{"compound": "bare W(110)", "system": "reaction Hf(NMe2)4 → C8H23HfN4* + H* (by C-H scission; Hf(NMe2)4 = tetrakis(dimethylamido)hafnium) at a full inhibitor layer of butyl(dimethylamino)dimethylsilane (bound by SiMe2(nBu)(NMe2) → SiC8H20N* + ½ H2; 2.0 per nm²), less one molecule per cell,, 1.48 nm² cell", "method": "r2SCAN+rVV10", "partial charge of the reacting W atom at the transition state from Bader analysis [e]": 0.24, "partial charge of the reacting C atom at the transition state from Bader analysis [e]": 0.27, "partial charge of the reacting H atom at the transition state from Bader analysis [e]": -0.20}